DFT results

BiSbSeTe2 [P2/m], sheet, 2 layers by hybrid DFT (HSE06) => conduction band minimum below the vacuum level 4.4 eV
BiTaO4 [I41/amd], (110) surface, 5.3 Å film by DFT-PBEsol => conduction band minimum below the vacuum level 4.4 eV
Ge2Sb2Te5 [#8], (010) slab, 9.0-Å-thick slab by hybrid DFT (HSE06) => conduction band minimum below the vacuum level 4.7 eV
AlScO3 [#161], (11-20) slab, 10.1-Å-thick slab by SCAN => conduction band minimum below the vacuum level 2.5 eV
Pb4CdSTe4 [R3m], (11-20) surface, 6.6 Å film by SCAN => conduction band minimum below the vacuum level 4.3 eV
Ti2CaSrO6 [#121], (100) slab, 5.4-Å-thick slab by DFT-PBEsol => conduction band minimum below the vacuum level 2.4 eV
TlSe-type InTlTe2, (101) slab, 8.1-Å-thick slab by DFT-PBE => conduction band minimum below the vacuum level 3.9 eV
2H-WTe2, nanosheet, 3L by DFT-PBE => conduction band minimum below the vacuum level 3.7 eV